DFT results

| Crystal | Symmetry | Case | Method | Remark | Result |
|---|---|---|---|---|---|
| monoclinic Mn<sub>6</sub>Fe<sub>3</sub>Co<sub>2</sub>Ni | Cm | under biaxial strain of +1.5% in the (001) plane | DFT (PBEsol) | - | density of states within about 0.4 eV of the Fermi energy 1.360 states/eV per atom; strain energy per atom 7.639 meV atom⁻¹; direction-averaged in-plane stress σ<sub>ip</sub> (positive for tension) 7.820 GPa |
| tetragonal CaMn<sub>2</sub>P<sub>2</sub> | I4/mmm | without spin polarization | DFT (LDA) | - | density of states within about 0.4 eV of the Fermi energy 0.997 states/eV per atom |
| trigonal BiNi<sub>8</sub>CuSn<sub>2</sub> | P3m1 | - | DFT (LDA) | - | density of states within about 0.4 eV of the Fermi energy 0.807 states/eV per atom |
| orthorhombic Cu<sub>2</sub>CdSiS<sub>4</sub> | Aem2 | - | DFT (r2SCAN) | - | density of states within about 0.4 eV of the Fermi energy 0.204 states/eV per atom; E − E(I-42m ordering) 136.8 meV atom⁻¹ |
| orthorhombic La<sub>2</sub>Pt<sub>8</sub>P | Amm2 | under uniaxial strain of +0.8% in the [100] direction | rMS-RPBEl | - | density of states within about 0.4 eV of the Fermi energy 0.453 states/eV per atom |
| Sr2CoB2O6 | C2/m | +3% biaxial strain in the (001) plane | DFT (PBEsol) | - | density of states within about 0.4 eV of the Fermi energy 0.306 states/eV per atom; spin polarisation near the Fermi level -97.75 %; largest local spin magnetic moment μ<sub>spin</sub> 2.586 Bohr magnetons; strain energy per atom 16.27 meV atom⁻¹; direction-averaged in-plane stress σ<sub>ip</sub> (positive for tension) 6.725 GPa |
| TaIrGe | P-42m | - | DFT (r2SCAN) | - | density of states within about 0.4 eV of the Fermi energy 0.166 states/eV per atom; G<sub>VRH</sub> 78.32 GPa; isotropic Young's modulus in the Voigt–Reuss–Hill (VRH) scheme 207.7 GPa; C<sub>11</sub> 293.9 GPa; C<sub>12</sub> 157.6 GPa; C<sub>13</sub> 151.4 GPa |
| Sr2Co2In | Immm | no spin | r²SCAN+rVV10 | - | density of states within about 0.4 eV of the Fermi energy 1.101 states/eV per atom; relative energy (reference: run with ferromagnetic initial moments) 384.5 meV per Co atom |
| rhombohedral TiW<sub>2</sub>Mo<sub>4</sub>Al | R3m | under uniaxial strain of +2% in the [0001] direction | DFT (PBEsol) | - | density of states within about 0.4 eV of the Fermi energy 0.839 states/eV per atom; strain energy per atom 4.677 meV atom⁻¹; uniaxial stress σ (positive in tension) 4.988 GPa |
| tetragonal Zr<sub>5</sub>GaCd<sub>2</sub> | I4/mcm | - | DFT (PBEsol) | - | density of states within about 0.4 eV of the Fermi energy 1.204 states/eV per atom |
| monoclinic Ga<sub>4</sub>GeSe<sub>3</sub> | P2/c | - | DFT (r2SCAN) | - | density of states within about 0.4 eV of the Fermi energy 0.239 states/eV per atom |
| monoclinic Co<sub>3</sub>PdTe<sub>8</sub> | C2/m | under uniaxial strain of +0.8% in the [010] direction | DFT (r2SCAN) | - | density of states within about 0.4 eV of the Fermi energy 0.462 states/eV per atom; strain energy per atom 0.437 meV atom⁻¹; uniaxial stress σ (positive in tension) 0.603 GPa |
| tetragonal lanthanum chromate(V) | #88 | ferromagnetically ordered | TASK | - | density of states within about 0.4 eV of the Fermi energy 0.351 states/eV per atom; spin polarisation near the Fermi level 100 %; largest local spin magnetic moment μ<sub>spin</sub> 1.118 Bohr magnetons |
| monoclinic MoNO<sub>5</sub> | C2/c | at 4 GPa | DFT (PBEsol) | - | density of states within about 0.4 eV of the Fermi energy 0.359 states/eV per atom; spin polarisation near the Fermi level 15.80 %; largest local spin magnetic moment μ<sub>spin</sub> 0.536 Bohr magnetons |
| rhombohedral In<sub>6</sub>Al<sub>2</sub>N<sub>3</sub>As<sub>5</sub> | R3m | - | DFT (PBEsol) | - | density of states within about 0.4 eV of the Fermi energy 0.116 states/eV per atom |
| WRh | Amm2 | on the lattice of CrRh | DFT (r2SCAN) | - | density of states within about 0.4 eV of the Fermi energy 0.716 states/eV per atom |
| orthorhombic Sc<sub>4</sub>CSeS<sub>2</sub> | Fmmm | - | vdW-DF-C09 | - | density of states within about 0.4 eV of the Fermi energy 0.369 states/eV per atom |
| orthorhombic La<sub>3</sub>Pd<sub>4</sub>Pb<sub>4</sub> | Immm | - | r²SCAN+SOC | - | density of states within about 0.4 eV of the Fermi energy 0.600 states/eV per atom |
| rhombohedral Y<sub>6</sub>FeO<sub>12</sub> | R-3 | - | DFT (LDA) | - | density of states within about 0.4 eV of the Fermi energy 0.585 states/eV per atom; spin polarisation near the Fermi level -8.12 %; largest local spin magnetic moment μ<sub>spin</sub> 2.302 Bohr magnetons |
| triclinic V<sub>2</sub>FePtNi<sub>4</sub>Pd<sub>4</sub> | P1 | - | DFT (PBEsol) | - | density of states within about 0.4 eV of the Fermi energy 1.129 states/eV per atom; spin polarisation near the Fermi level 5.08 %; largest local spin magnetic moment μ<sub>spin</sub> 3.214 Bohr magnetons |
| V3W6Mo2 | C2/m | - | hybrid DFT (HSE06) | - | density of states within about 0.4 eV of the Fermi energy 0.392 states/eV per atom |
| Au6Sn2Bi3Sb | Amm2 | +1.6% uniaxial strain along [001] | DFT (PBEsol) | - | density of states within about 0.4 eV of the Fermi energy 0.431 states/eV per atom; strain energy per atom 2.670 meV atom⁻¹; uniaxial stress σ (positive in tension) 2.081 GPa |
| tetragonal MnFe<sub>2</sub>PtCo<sub>2</sub> | P4mm | - | DFT (r2SCAN) | doubtful: it relaxed to a cell whose proportions differ from the given one's by over 8% | density of states within about 0.4 eV of the Fermi energy 0.420 states/eV per atom; largest local spin magnetic moment μ<sub>spin</sub> 3.803 Bohr magnetons |
| monoclinic Y<sub>5</sub>ScNi<sub>2</sub>Zn<sub>4</sub> | C2/m | - | HSE12s | - | density of states within about 0.4 eV of the Fermi energy 0.546 states/eV per atom |
| monoclinic HfVPt<sub>2</sub>Se<sub>8</sub> | P2/m | without spin polarization | rVV10 | - | density of states within about 0.4 eV of the Fermi energy 0.526 states/eV per atom; relative energy vs. FM start 186.6 meV per V atom |
| orthorhombic Ca<sub>8</sub>Hg<sub>6</sub>AlCd | Cmmm | - | DFT (r2SCAN) | - | density of states within about 0.4 eV of the Fermi energy 0.556 states/eV per atom |
| tetragonal WCr<sub>2</sub>PtC | P4/mmm | under biaxial strain of +1% in the (001) plane | DFT (LDA) | - | density of states within about 0.4 eV of the Fermi energy 0.986 states/eV per atom; largest local spin magnetic moment μ<sub>spin</sub> 1.123 Bohr magnetons |
| tetragonal Sr<sub>4</sub>WSnO<sub>8</sub> | P4/mmm | +4.5% axial strain along [100] at fixed cross-section | DFT (r2SCAN) | - | density of states within about 0.4 eV of the Fermi energy 0.229 states/eV per atom; strain energy per atom 21.36 meV atom⁻¹; uniaxial stress σ (positive in tension) 9.724 GPa |
| orthorhombic ZrMoSi | Pnma | +2% biaxial (100) strain at constant perpendicular cell length | GAM | - | density of states within about 0.4 eV of the Fermi energy 0.497 states/eV per atom; strain energy per atom 17.45 meV atom⁻¹; direction-averaged in-plane stress σ<sub>ip</sub> (positive for tension) 9.072 GPa |
| rhombohedral ordered Sn<sub>1.5</sub>Ge<sub>3.5</sub>Pb<sub>3</sub> | R3m | - | mBEEF | - | density of states within about 0.4 eV of the Fermi energy 0.180 states/eV per atom |
| orthorhombic Ir<sub>6</sub>LiAl<sub>5</sub> | Cmmm | +1.5% axial strain along [001] at fixed cross-section | DFT (PBEsol) | - | density of states within about 0.4 eV of the Fermi energy 0.208 states/eV per atom; uniaxial stress σ (positive in tension) 5.736 GPa |
| orthorhombic W<sub>3</sub>TaSi<sub>8</sub> | Cmmm | - | rev-vdW-DF2 | - | density of states within about 0.4 eV of the Fermi energy 0.205 states/eV per atom |